Computed values

formula	space group	method	remark	hole effective mass (harmonic mean over directions) [m_0]
Ti₂HfBa₃O₉	P4/mmm	rSCAN	doubtful	1.301
TiHfPb₂O₆	I4mm	PBEsol	-	0.501